When CrO12W3 (Cm) is calculated with PBEsol, the volume is 14 Å³ per atom.
When PbS2Sn (Amm2) ((001) in-plane biaxial strain of +2%, no out-of-plane cell relaxation) is calculated with GW (G0W0 from r2SCAN) (remark: doubtful: the k-points may have missed a band edge, or a crossing of bands), the computed band gap is 1.2 eV. In the lab, unstrained PbS2Sn (Pnma) shows an optical gap of 1.05 eV.
We ran PBEsol on FeIrNiV (Pmmm) (under biaxial strain of +1% in the (001) plane) (remark: doubtful) and found that its net moment is 0.4 μB per atom.
We ran r²SCAN on CoNi3 (I4/mmm) and found that its volume is 11 Å³ per atom.
We ran HSEsol on Co6SeSnTe (I4mm) (ISPIN = 1) and found that its density of states within about 0.4 eV of the Fermi level is 0.496 states/eV per atom.
When ferrocene (C10H10Fe) (P21/c) (at 1 GPa) is calculated with r2SCAN+D3(BJ), the volume is 8 Å³ per atom.
We ran r²SCAN on FeNb2V3 (R-3m) (under biaxial strain of +0.8% in the (0001) plane) and found that its strain normal to the (0001) plane is -0.875 %.
When HfRh5 (Cmmm) is calculated with PET-OMAD-S (machine-learned potential), the shear modulus (Hill average) is 128.6 GPa, the Young's modulus (Hill average) is 327.0 GPa, the Poisson's ratio (Hill average) is 0.272, the longitudinal speed of sound in a polycrystal is 5.538 km/s, the transverse speed of sound in a polycrystal is 3.101 km/s and the elastic Debye temperature is 422.9 K.
When Ag3Co3NiRu (P1) (P1 chemical order, 47% hetero-pairs) is calculated with r²SCAN (remark: doubtful), the energy of formation is 0.3 eV per atom.
We ran TM on Co2W (Fd-3m) (ISPIN = 1) (remark: doubtful: it includes the strain energy of another functional's geometry) and found that its energy relative to the ferromagnetic start is 1.94 meV per Co atom.
When NbPtSe2Te2 (P-3m1) is calculated with HSE06 (remark: doubtful: it includes the strain energy of another functional's geometry), the energy of formation is -0.5 eV per atom.
When Bi2O6U (P-3m1) (under biaxial strain of +1% in the (0001) plane) is calculated with HSE06, the mean electron mass is 3.46 electron masses.
We ran r2SCAN+D3(BJ) on C2CsCu (P4/mmm) and found that its volume is 28 Å³ per atom.
We ran PBEsol+DMFT on Ga2PdPtZr2 (P-6m2) and found that its largest lasting moment of a d shell in the paramagnet is 0.006 μB, its largest instantaneous moment of a d shell is 0.798 μB and its mass enhancement of the quasiparticles is 1.004.
We ran r²SCAN on Ag3Ni3Sn2 (P4mm) (under biaxial strain of -2.4% in the (001) plane) and found that its volume is 16 Å³ per atom.
When Al3As7In2Tl2 (R3m) is calculated with PBEsol, the volume is 26 Å³ per atom.
When FeIrN4 (P21212) is calculated with PET-OMat-S (machine-learned potential), the bulk modulus is 290 GPa.
When Co2Cu2Ni3 (R3m) is calculated with PBEsol, the energy of formation is 0.0 eV per atom.
When Te2Se (P63mc) is calculated with TASK (remark: doubtful), the hole mass (harmonic mean over directions) is 0.356 m_e.
We ran SCAN+rVV10 on C14H12F12I2N2 (P-1) (remark: doubtful) and found that its mean electron mass is 6.67 electron masses.
When HgPbSe2 (P-3m1) is calculated with r²SCAN, the energy of formation is -0.3 eV per atom.
We ran SevenNet-l3i5 (machine-learned potential) on Ag2Cu2Ir3 (I4mm) and found that its bulk modulus is 176 GPa.
When Kr (Im-3m) is calculated with LDA, the volume is 39 Å³ per atom.
When InLaNa2Se4 (P2/m) is calculated with HSE06, the computed band gap is 1.4 eV.
We ran PET-OMat-S (machine-learned potential) on B2CoO6Sn (R-3) and found that its bulk modulus is 142 GPa.
When O6Sr3W (Fm-3m) is calculated with PBEsol (remark: doubtful), the hole mass (harmonic mean over directions) is 1.714 m_e.
We ran r²SCAN on Ge6Ni6U (P6/mmm) and found that its density of states within about 0.4 eV of the Fermi level is 0.727 states/eV per atom, its spin polarisation near the Fermi level is 20.84 % and its largest spin moment on one atom is 1.987 μB.
When AsB6NP4 (P3m1) (at 2.5 GPa) is calculated with r²SCAN, the volume is 11 Å³ per atom.
When AuCClSe (Cmcm) (under biaxial strain of -0.5% in the (010) plane) is calculated with rVV10, the volume is 26 Å³ per atom.
When NSc2TiZn (P4/mmm) (uniaxial [001] strain of -3%) is calculated with r²SCAN, the density of states within about 0.2 eV of the Fermi level is 0.499 states/eV per atom, the energy relative to the unstrained cell is 12.84 meV/atom and the uniaxial stress, positive in tension is -8.817 GPa.
When Te2V (P-6m2) (in the unit cell of MoTe2) is calculated with LDA, the density of states within about 0.2 eV of the Fermi level is 0.637 states/eV per atom, the spin polarisation near the Fermi level is 2.60 % and the largest spin moment on one atom is 0.737 μB.
When Sc2FeAlC (P4/mmm) is calculated with HSE06, the bulk modulus is 139 GPa.